Formula & Symmetry & Case & Method & Mean atomic volume [Å^3/atom] \\
\hline
rhombohedral NaSc2BiO6 & No. 146 & at p = 16 GPa & r2SCAN meta-GGA & 11.5 \\